Ta3Ge2 (tantalum germanide) [#127], (100) slab, 3.4 Å film
functional: optPBE-vdW
work function: 4.60 eV

Au4Cu intermetallic [#139], (101) slab, 8.5 Å film
functional: r2SCAN meta-GGA
work function: 4.97 eV

GdCu intermetallic, (110) film, about 12 Å thick
functional: DFT (PBEsol)
work function: 3.14 eV

ScAgSn [P-6m2], (11-20) surface, 11.7 Å film
functional: r2SCAN meta-GGA
work function: 4.29 eV